DFT results

At the an independent-particle absorption spectrum (r2SCAN+rVV10, shifted to HSE06's gap) level, Br2InOSc (Cmcm, no. 63) shows a Δn at 589 nm of 0.112, a n at 589 nm of 2.36 and a calculated optical absorption edge minus bandgap of 0.19 eV. At the an independent-particle absorption spectrum (r2SCAN+rVV10, shifted to HSE06's gap) level, CsS3Ta (P63mc, no. 186) shows a Δn at 589 nm of 0.762, a n at 589 nm of 2.72 and a calculated optical absorption edge minus bandgap of 0.60 eV. At the an independent-particle absorption spectrum (r2SCAN, shifted to HSE06's gap) level, BrCa2N (R-3m, no. 166) shows a Δn at 589 nm of 0.030, a n at 589 nm of 2.18 and a calculated optical absorption edge minus bandgap of 0.02 eV. According to an independent-particle absorption spectrum (r2SCAN+rVV10, shifted to HSE06's gap), B2CaO4 (Pbcn, no. 60) has a Δn at 589 nm of 0.107, a n at 589 nm of 1.65 and a calculated optical absorption edge minus bandgap of 0.25 eV. At the an independent-particle absorption spectrum (r2SCAN+rVV10, shifted to HSE06's gap) level, Na3Cu3As2 (R-3m) shows a Δn at 589 nm of 1.428, a n at 589 nm of 4.48 and a calculated optical absorption edge minus bandgap of 0.29 eV. At the an independent-particle absorption spectrum (r2SCAN, shifted to HSE06's gap) level, Hf3O4Se4Zr (R3, no. 146) shows a Δn at 589 nm of 0.017, a n at 589 nm of 2.84 and a calculated optical absorption edge minus bandgap of 0.72 eV. According to an independent-particle absorption spectrum (r2SCAN+rVV10, shifted to HSE06's gap), Br6Cd2Hg (P-31m, no. 162) has a Δn at 589 nm of 0.028, a n at 589 nm of 2.15 and a calculated optical absorption edge minus bandgap of 0.40 eV. At the an independent-particle absorption spectrum (r2SCAN+rVV10, shifted to HSE06's gap) level, K3TaSe4 (I-43m) shows a Δn at 589 nm of 0.000, a n at 589 nm of 2.32 and a calculated optical absorption edge minus bandgap of 0.00 eV.